DFT results

- actinium aluminum oxide (AcAlO3) (Pm-3m, cubic): DFT (r2SCAN) shear modulus 135 GPa, Young's modulus 331 GPa
- calcium titanium oxide (CaTi2O5) (Pbam, orthorhombic): r²SCANh (remark: without LO-TO splitting) top optical phonon 862 cm⁻¹
- LiAl2NbN4 (Pmn21): DFT (r2SCAN) volume 11.4 Å³ per atom
- Fe2O3 (Pnnm): r²SCAN+U density 4.37 g/cm³ [expt.: Fe2O3 (α (hematite), R-3c): density 5.26 g/cm³]
- Sn(PF6)2 (Pa-3, cubic): HSE06+D3 calculated least direct gap 7.30 eV, density 3.43 g/cm³, energy above competing phases 26 meV/atom
- ScNi intermetallic (Pm-3m, cubic): r²SCAN+rVV10 shear modulus 50 GPa, Young's modulus 132 GPa
- full-Heusler Ru2TaGa(111) surface: DFT (r2SCAN) surface energy 3.19 J/m²
- Fe4Sb2O9 (Pbam, orthorhombic), temperature: 300: Boltzmann equation in PET-OMat, on a structure that the potential relaxed and DFT didn't (remark: without scattering by spins) mean lattice thermal conductivity at 300 K by the Boltzmann equation in a learned potential 4.81 W/(m K), lattice thermal conductivity in its best direction at 300 K by the Boltzmann equation in a learned potential 5.28 W/(m K), lattice thermal conductivity in its worst direction at 300 K by the Boltzmann equation in a learned potential 3.96 W/(m K), ratio of the best direction's lattice thermal conductivity to the worst's at 300 K by the Boltzmann equation in a learned potential 1.33, mean lattice thermal conductivity with one isotope of each element at 300 K by the Boltzmann equation in a learned potential 4.82 W/(m K), lattice thermal conductivity along a at 300 K by the Boltzmann equation in a learned potential 3.96 W/(m K)
- Ba2GdSbO6 (Fm-3m, cubic): DFT (r2SCAN) energy of formation -2.90 eV per atom
- hafnium tantalum nitride (HfTaN3) (R-3, rhombohedral): HSE06+D3 calculated least direct gap 2.91 eV, density 11.37 g/cm³, energy above competing phases 51 meV/atom
- scandium vanadium oxide (ScVO4) (P2/c, monoclinic): DFT (r2SCAN) shear modulus 44 GPa, Young's modulus 121 GPa
- lanthanum manganese copper phosphide (La2Mn3Cu9P7) (P-6, hexagonal), (11-21) surface plane: DFT (r2SCAN) surface energy 1.10 J/m²
- Cs3Fe2AuAl2H12 (P-1, triclinic): r²SCAN+rVV10 volume 16.4 Å³ per atom
- zinc bismuth antimonide (ZnBiSb) (P41212, tetragonal): DFT (r2SCAN) shear modulus 20 GPa, Young's modulus 51 GPa
- technetium bromide (TcBr3) (Pmmn, orthorhombic): an independent-particle absorption spectrum (r²SCAN+rVV10, shifted to HSE06's gap) calculated height of the onset of absorption above the band gap 0.03 eV, birefringence at 589 nm 0.426, refractive index at 589 nm 2.37
- strontium iron oxide (SrFe2O4) (P21, monoclinic): DFT (r2SCAN) net moment 0.00 μB per atom
- Zn2HfTiN4 (Pmn21): DFT (r2SCAN) electronic permittivity by r2SCAN 6.63
- strontium niobium oxide (SrNbO3) (Imma, orthorhombic): r²SCAN, from the optical spectrum plasma energy of the free electrons 4.69 eV
- PdSiSe3 (C2/m): r²SCAN+rVV10 density 5.17 g/cm³, energy above competing phases -1 meV/atom, cohesive energy 3.93 eV/atom
- nickel aluminum silicide (NiAlSi) (Cmce, orthorhombic), (011) surface plane, NM calculation: DFT (r2SCAN) work function 4.64 eV
- LiYSi (P63/mmc), gap: HSE06, wavelength: 365, period: 100, width: 30, height: 150: PBEsol, with independent particles film's refractive index n at 365 nm 2.49, film's extinction coefficient k at 365 nm 1.92
- ordered Mg0.5Zn0.5Te (P-4m2, tetragonal), temperature: 300: Boltzmann equation in PET-MAD, on a structure that the potential relaxed and DFT didn't mean lattice thermal conductivity at 300 K by the Boltzmann equation in a learned potential 14.54 W/(m K), lattice thermal conductivity in its best direction at 300 K by the Boltzmann equation in a learned potential 15.37 W/(m K), lattice thermal conductivity in its worst direction at 300 K by the Boltzmann equation in a learned potential 12.89 W/(m K), ratio of the best direction's lattice thermal conductivity to the worst's at 300 K by the Boltzmann equation in a learned potential 1.19, mean lattice thermal conductivity with one isotope of each element at 300 K by the Boltzmann equation in a learned potential 15.20 W/(m K), mean width of the phonons, as a share of their frequency, at 300 K by the Boltzmann equation in a learned potential 0.80 %
- strontium hafnium arsenide (SrHfAs2) (R-3m, rhombohedral): r²SCAN+rVV10 energy of formation -1.34 eV per atom
- NaSc2AsS2 (R-3m), (01-18) surface: DFT (r2SCAN) surface energy 0.60 J/m²
- AgOCN (P21/m, monoclinic): optB86b-vdW net moment 0.00 μB per atom
- BeGeN2 (I-42d, tetragonal): hybrid DFT (HSE06) energy of formation -0.68 eV per atom
- NaAgZn4Sc2O8 (R-3m, rhombohedral): r²SCAN, harmonic lowest optical phonon at Γ (negative if imaginary) by r2SCAN 31 cm⁻¹, highest phonon at Γ without the LO shift by r2SCAN 690 cm⁻¹, lowest phonon among the waves that double the cell (negative if imaginary) by r2SCAN 14 cm⁻¹, most imaginary phonon (negative, or 0 if there is none) by r2SCAN 0 cm⁻¹, top of the phonon spectrum by r2SCAN 690 cm⁻¹, mean phonon frequency by r2SCAN 319 cm⁻¹
- magnesium platinum oxide (MgPt3O6) (Cmmm, orthorhombic), temperature: 300: Boltzmann equation in r²SCAN mean lattice thermal conductivity in r2SCAN at 300 K 30.0 W/(m K), lattice thermal conductivity in its worst direction at 300 K by the Boltzmann equation in r2SCAN 22.00 W/(m K), ratio of the best direction's lattice thermal conductivity to the worst's at 300 K by the Boltzmann equation in r2SCAN 1.70, mean width of the phonons, as a share of their frequency, at 300 K by the Boltzmann equation in r2SCAN 1.00 %, share of the lattice thermal conductivity that is tunnelling between modes at 300 K by the Boltzmann equation in r2SCAN 1.00 %
- CdAl2GeP4 (I-42m): DFT (r2SCAN) bulk modulus 83 GPa
- BaBi2O6 (P-31m), temperature: 300: Boltzmann equation in PET-MAD, on a structure that the potential relaxed and DFT didn't share of the lattice thermal conductivity that is tunnelling between modes at 300 K by the Boltzmann equation in a learned potential 3.87 %, share of the heat-carrying phonons' scattering that is by four-phonon collisions at 300 K by the Boltzmann equation in a learned potential 6.1 %, free path beyond which half of the heat is carried at 300 K by the Boltzmann equation in a learned potential 24.4 nm, lattice thermal conductivity along a at 300 K by the Boltzmann equation in a learned potential 5.18 W/(m K), lattice thermal conductivity along b at 300 K by the Boltzmann equation in a learned potential 5.18 W/(m K), lattice thermal conductivity along c at 300 K by the Boltzmann equation in a learned potential 2.54 W/(m K)
- BaZnSiO4 (Pna21, orthorhombic): r²SCAN, for one domain at 0 K size of the longitudinal piezoelectric coefficient d along c 0.4 pC/N
- tetragonal β-Bi2O3: a fit to the RPA's screening (on r²SCAN's bands) inverse range of the screening 1.27 Å⁻¹